DFT results

Within HSE06 + spin-orbit coupling, electrons in KCrO3Cl (P21/c) (remark: The electrons are so heavy that they may hop rather than move in bands, which the calculation assumes) is found to have an absolute Seebeck coefficient S(T = 900 K) at doping level N = 1e+18 cm⁻³ of -859 uV/K, an absolute Seebeck coefficient S(T = 900 K) at doping level N = 1e+19 cm⁻³ of -661 uV/K, an absolute Seebeck coefficient S(T = 900 K) at doping level N = 1e+20 cm⁻³ of -462 uV/K and an absolute Seebeck coefficient S(T = 900 K) at doping level N = 1e+21 cm⁻³ of -265 uV/K.